DFT-PBEsol run on BAlN2 (space group Pmn2_1), (010) surface, 10.1 Å thick film finished: surface energy = 5.66 J m⁻²
PET-OMat-S (machine-learned potential) run on Ti (space group Fm-3m), (111) surface, 4.7 Å film finished: surface energy = 1.55 J m⁻² [experiment: Ti (phase not stated): mean surface energy = 1.69 J/m² (at melting point)]